{"formula": "the reaction NH3* → NH2* + H* on Ru(0001) precovered with 1.3 (Cp) per nm²", "case": "1.59 nm² cell", "xc": "rev-vdW-DF2", "remark": "this method missed its lab check on clean surfaces' barriers; any barrier to entering the layer is left out", "energy of the transition state relative to the gas-phase reactant [eV]": 0.15}
{"formula": "reaction Mo(CH2CHCH2)Cp(CO)2* → MoCp(CO)2* + CH2CHCH2* on Mo(110) precovered with 1.1 (Cp) per nm²", "case": "A = 1.75 nm²", "xc": "optB88-vdW//rev-vdW-DF2", "remark": "the same calculation in rev-vdW-DF2 missed its lab check on clean surfaces' barriers; the saddle has no imaginary mode on a rigid slab", "energy of the transition state relative to the gas-phase reactant [eV]": -4.79}